Simulation summary

crystal & case & functional & remark & relative enthalpy at 298 K (vs. separated reactants) [kJ/mol] \\
\hline
the reactant complex of the gas-phase protolysis MoCp2Cl2 + HCOOH → Mo(HCOO)Cp2Cl + HCl & singlet & ωB97M-V//ωB97X-D3(BJ) & not checked against measurements & -55.1 \\
reactant complex of the gas-phase insertion Pt(CH3)2(cod) + SiHCl → Pt(SiHClCH3)(CH3)(cod) & singlet; cod: 1,5-cyclooctadiene & ωB97M-V//ωB97X-D3(BJ) & not checked against measurements & -81.3 \\
the product complex of the gas-phase ligand exchange WBr5 + AlCl3 → WBr4Cl + AlBrCl2 & doublet & PBE0-D3(BJ)//ωB97X-D3(BJ) & not checked against measurements; strong spin-orbit coupling is left out & -105.3 \\
encounter complex for gas-phase conversion of YCl₃ and SiH₂I₂ into YCl₂I and SiH₂ClI by ligand exchange & singlet spin state & r2SCAN-D4//ωB97X-D3(BJ) & not checked against measurements & -60.6 \\
encounter complex for gas-phase conversion of HfI₄ and In(CH₃)₃ into Hf(CH₃)I₃ and In(CH₃)₂I by ligand exchange & singlet spin state & ωB97M-V//ωB97X-D3(BJ) & not checked against measurements & -37.6 \\
the product complex of the gas-phase reaction Si(CH3)2(N(CH3)2)2 + Si(OH)3(Si(OH)3) → Si(CH3)2(N(CH3)2)(Si(OH)3) + Si(OH)3(N(CH3)2) & singlet; second reactant: a molecular model of an oxygen vacancy, which is an Si-Si bond; surface modeled: silica & PW6B95-D3(BJ)//ωB97X-D3(BJ) & not checked against measurements & -76.3 \\
reactant complex of the gas-phase reaction Mo(N(CH3)2)4 + C6H5OH → Mo(OC6H5)(N(CH3)2)3 + HN(CH3)2 & singlet; second reactant: a molecular model of a phenolic hydroxyl; surface modeled: an oxidised carbon mask, or a resist & PBE0-D3(BJ)//ωB97X-D3(BJ) & not checked against measurements & -35.5 \\
encounter complex for gas-phase conversion of CrO₂Cl₂ and AlI₃ into CrO₂ClI and AlClI₂ by ligand exchange & singlet spin state & PW6B95-D3(BJ)//ωB97X-D3(BJ) & not checked against measurements & -68.9 \\
reactant complex of the gas-phase protolysis TaH3Cp2 + HCOOH → TaH2(HCOO)Cp2 + H2 & singlet spin state & PBE0-D3(BJ)//ωB97X-D3(BJ) & not checked against measurements & -40.8 \\
the product complex of the gas-phase ligand exchange Ta(CH3)F4 + Al(CH3)3 → Ta(CH3)2F3 + Al(CH3)2F & singlet & PBE0-D3(BJ)//ωB97X-D3(BJ) & not checked against measurements & -113.6 \\
reactant complex of the gas-phase reaction MoO2(acac)2 + SiH3NHSiH3 → MoO2(N(SiH3)2)(acac) + Hacac & singlet; second reactant: a molecular model of an imide bridge; surface modeled: silicon nitride; Hacac: acetylacetone (enol), acac: acetylacetonate & r2SCAN-D4//ωB97X-D3(BJ) & not checked against measurements & -35.1 \\
intermediate structure in the gas-phase conversion of RuCl₂(CO)₂ and CH₄ into RuH(CH₃)Cl₂(CO)₂ by oxidative addition & 2S+1 = 1, both reactant-side and product-side bonds present & r2SCAN-D4//ωB97X-D3(BJ) & not checked against measurements & -17.3 \\
the product complex of the gas-phase protolysis RuClF4 + HCl → RuCl2F3 + HF & quartet & PW6B95-D3(BJ)//ωB97X-D3(BJ) & not checked against measurements & -83.4 \\
encounter complex for gas-phase conversion of MoO₂Cl₂ and In(CH₃)₃ into MoO₂(CH₃)Cl and In(CH₃)₂Cl by ligand exchange & singlet spin state & PBE0-D3(BJ)//ωB97X-D3(BJ) & not checked against measurements & -23.9 \\
the reactant complex of the gas-phase ligand exchange WO(C2H5)F3 + Zn(C2H5)2 → WO(C2H5)2F2 + Zn(C2H5)F & singlet & ωB97M-V//ωB97X-D3(BJ) & not checked against measurements & -22.2 \\
reactant complex of the gas-phase abstraction Rh(MeCp)(chd) + F → Rh(cyclo[CH2CHCHCHCHCH])(MeCp) + HF & doublet; chd: 1,3-cyclohexadiene & PW6B95-D3(BJ)//ωB97X-D3(BJ) & not checked against measurements & -237.5 \\
an intermediate of the gas-phase insertion MoO2Br2 + SiHCl → MoO2(SiHBrCl)Br & singlet, with both the old and the new bonds & PBE0-D3(BJ)//ωB97X-D3(BJ) & not checked against measurements & -160.4 \\
product complex of the gas-phase abstraction Ir(MeCp)(chd) + F → Ir(cyclo[C(CH2)CHCHCHCH])(chd) + HF & doublet; chd: 1,3-cyclohexadiene & ωB97M-V//ωB97X-D3(BJ) & not checked against measurements & -201.3 \\
prereaction complex for the insertion HfI₄(g) + SiHCl(g) → Hf(SiHClI)I₃(g) & singlet spin state & ωB97M-V//ωB97X-D3(BJ) & not checked against measurements & -73.6 \\
encounter complex for gas-phase conversion of Si(CH₃)(OCH₃)₃ and Al(CH₃)₃ into Si(CH₃)₂(OCH₃)₂ and Al(CH₃O)(CH₃)₂ by ligand exchange & singlet spin state & ωB97M-V//ωB97X-D3(BJ) & not checked against measurements & -82.8 \\
entrance-channel complex of the gas-phase Hf(CH₃O)₂(NH₂)₂ + NH₃ → Hf(CH₃O)(NH₂)₃ + CH₃OH protolysis & singlet spin state & ωB97M-V//ωB97X-D3(BJ) & not checked against measurements & -60.9 \\
reactant-side complex on the gas-phase abstraction pathway from RhH(CO)₄ + O to Rh(CO)₄ + OH & spin triplet & PBE0-D3(BJ)//ωB97X-D3(BJ) & not checked against measurements & -34.9 \\
complex formed between Al(CH₃)₂Cl and NH₂ prior to the gas-phase abstraction yielding Al(CH₂)(CH₃)Cl and NH₃ & calculated as a doublet & PBE0-D3(BJ)//ωB97X-D3(BJ) & not checked against measurements & -130.1 \\
prereaction complex for the insertion WBr₅(g) + SiF₂(g) → W(SiBrF₂)Br₄(g) & calculated as a doublet & ωB97M-V//ωB97X-D3(BJ) & not checked against measurements; strong spin-orbit coupling is left out & -28.2 \\
product complex for the gas-phase protonolysis reaction Pt(CH₂CHCH₂)₂ + CH₃SH → Pt(CH₂CHCH₂)(CH₃S) + CH₃CHCH₂ & singlet spin state & PBE0-D3(BJ)//ωB97X-D3(BJ) & not checked against measurements & -100.2 \\
the product complex of the gas-phase ligand exchange In(CH3)2F + Al(CH3)3 → In(CH3)3 + Al(CH3)2F & singlet & ωB97M-V//ωB97X-D3(BJ) & not checked against measurements & -162.8 \\
entrance-channel complex of the gas-phase Si(OCH₃)(OH)₃ + H₂O → Si(OH)₄ + CH₃OH protolysis & singlet spin state & ωB97M-V//ωB97X-D3(BJ) & not checked against measurements & -31.1 \\
ligand-exchange intermediate for YCl₃(g) + AlI₃(g) → YCl₂I(g) + AlClI₂(g) & 2S+1 = 1, both reactant-side and product-side bonds present & ωB97M-V//ωB97X-D3(BJ) & not checked against measurements & -158.8 \\
prereaction complex for the insertion AlH(CH₃)₂(g) + SiHCl(g) → AlH(SiHClCH₃)(CH₃)(g) & singlet spin state & r2SCAN-D4//ωB97X-D3(BJ) & not checked against measurements & -176.7 \\
the reactant complex of the gas-phase abstraction Pt(CH3)3Cp + F → Pt(CH2)(CH3)2Cp + HF & doublet & ωB97M-V//ωB97X-D3(BJ) & not checked against measurements & -172.5 \\
prereaction complex for gas-phase formation of NiHBrCl₂ from NiCl₂ and HBr by oxidative addition (OA) & spin triplet & r2SCAN-D4//ωB97X-D3(BJ) & not checked against measurements & -38.3 \\
reactant complex of the gas-phase oxidative addition Ir(hfac)(CO) + HI → IrH(hfac)I(CO) & singlet; hfac: hexafluoroacetylacetonate & PW6B95-D3(BJ)//ωB97X-D3(BJ) & not checked against measurements & -132.4 \\